Simulation summary

crystal & symmetry & system & method & remark & result \\
\hline
Fe2W4Ge & Cmmm, no. 65 & - & r2SCAN & the magnetic order is undecided & magnetic moment 0.8 μB per atom \\
Al2MnBe2Li2O7 & P3m1, no. 156 & - & r2SCAN+U & - & magnetic moment 0.0 μB per atom \\
V2GaO4 & Cm, no. 8 & - & a test of r2SCAN+U's magnetic order (no splitting calculated) & not an altermagnet & average altermagnetic spin splitting (HSE06) 0.000 eV \\
GaSc2B2 & Pmmm, no. 47 & - & r2SCAN & - & average volume per atom 13 Å^3/atom \\
LaCr3As3 & C2/c & - & r2SCAN+rVV10 & - & average volume per atom 19 Å^3/atom \\
MoTi2 & C2/m, no. 12 & - & the learned potential PET-MAD, at its own relaxed structure and not DFT's & - & equilibrium volume predicted by a machine-learned interatomic potential 16.59 Å^3/atom; ML-potential energy of formation for structures optimised with the same potential -0.135 eV/atom; formation energy with respect to competing phases, with relaxations and energies from the same ML interatomic potential -2 meV/atom \\
Au4PCl & P-1, no. 2 & - & r2SCAN+rVV10 & - & theoretical density 11.21 g/cm³; energy relative to competing phases 70 meV/atom; atomisation energy per atom 3.50 eV/atom; density of states at the Fermi level 0.21 per eV per atom \\
Be4P2S & I-4m2, no. 119 & - & r2SCAN+rVV10 & - & magnetic moment 0.0 μB per atom \\
Pd2Ni3 & R-3m, no. 166 & double counting: fixed, bands: pbesol, kelvin: 600 & PBEsol+DMFT at 600 K with a fixed double counting & - & percentage of magnetic-ion-derived states at the poorer edge of the DMFT gap E_g, reported as 0 if E_g is zero or set by a wide band 0.00 % \\
CuAsTe & Pnma, no. 62 & - & HSE06 & - & exothermicity of the O2 uptake reaction 4.02 eV per molecule; relative mass taken up as O2 in the first step 7.3 % \\
RuCu3O4 & P-1, no. 2 & - & r2SCAN & - & theoretical density 6.41 g/cm³; energy relative to competing phases 25 meV/atom; atomisation energy per atom 4.48 eV/atom; density of states at the Fermi level 0.23 per eV per atom \\
MnNb3P4 & P-6m2, no. 187 & - & r2SCAN+rVV10 & - & maximum local magnetic moment 3.03 Bohr magnetons; saturation magnetic polarisation J_s 0.00 T; abs(P(E_F)) 0.00 %; E(lowest non-FM order) − E(FM) -36 meV per magnetic atom \\
Zn2Ca3O5 & Pmn21, no. 31 & - & r2SCAN & - & theoretical density 4.22 g/cm³; atomisation energy per atom 4.90 eV/atom \\
TaZr4B2 & Pmmn, no. 59 & - & r2SCAN & - & magnetic moment 0.0 μB per atom \\
Mo2SiO7 & C2 & - & r2SCAN+rVV10 & - & heat of formation -2.3 eV/atom \\
Hf2Zr2CN3 & R-3m & - & r2SCAN & - & magnetic moment 0.0 μB per atom \\
Bi5Rh4Ni & C2/c, no. 15 & - & r2SCAN+rVV10 & - & average volume per atom 20 Å^3/atom \\
Fe(OH)Br & C2/m & - & r2SCAN+U+rVV10 & - & bulk modulus B_0 41 GPa \\
VGd & P4/nmm, no. 129 & - & r2SCAN & - & heat of formation 0.2 eV/atom \\
Sn3Na2S4 & R-3m, no. 166 & - & r2SCAN+rVV10 & - & magnetic moment 0.0 μB per atom \\
VZn3 & P4/mmm & double counting: fixed, bands: r2scan, kelvin: 600 & r2SCAN+DMFT at 600 K with a fixed double counting & - & percentage of magnetic-ion-derived states at the poorer edge of the DMFT gap E_g, reported as 0 if E_g is zero or set by a wide band 0.00 % \\
RuAg4O5 & P-1, no. 2 & - & r2SCAN & - & maximum local magnetic moment 1.05 Bohr magnetons; saturation magnetic polarisation J_s 0.00 T; abs(P(E_F)) 0.00 %; E(lowest non-FM order) − E(FM) -23 meV per magnetic atom \\
Ir8OsMn3B4 & R3m, no. 160 & - & r2SCAN & - & bulk modulus B_0 269 GPa \\
Zn7Mn2Mg2LiK3P8Te & Cm, no. 8 & - & r2SCAN & - & heat of formation -0.6 eV/atom \\
Sc6Ge & C2/m, no. 12 & - & r2SCAN & - & theoretical density 3.47 g/cm³; energy relative to competing phases 74 meV/atom; atomisation energy per atom 4.28 eV/atom; density of states at the Fermi level 0.83 per eV per atom \\
IrOs4WSc2B2 & P4/mbm, no. 127 & plane: (0 0 1), along: 1 0 0 & r2SCAN & - & peak shear stress of the perfect crystal on (001) along the a axis 26.1 GPa; shear strain at peak stress 20 % \\
Y3Rh2Ge & Pnma & - & r2SCAN & - & heat of formation -0.8 eV/atom \\
CrTiAs & P-62m, no. 189 & - & linear response in PBEsol & - & electron-phonon coupling constant λ 0.27 \\
TcMoBa2O6 & Fm-3m, no. 225 & u: 4.2, double counting: following, bands: r2scan, kelvin: 600 & r2SCAN+DMFT at 600 K with U = 4.2 eV, paramagnetic & - & PM-state E_gap (DMFT) 0.0 eV; largest long-lived local moment along one axis in paramagnetic DMFT 1.67 Bohr magnetons; largest instantaneous local magnetic moment along one axis from DMFT 2.29 Bohr magnetons \\
Ir3Pt2P2 & R-3m & - & r2SCAN+rVV10 & - & heat of formation -0.4 eV/atom \\
PtSi2P4 & P2/m & - & r2SCAN+rVV10 & - & heat of formation -0.4 eV/atom \\
Ru3Mn & Pmmn, no. 59 & (001) surface & r2SCAN & - & vacuum work function 4.6 eV \\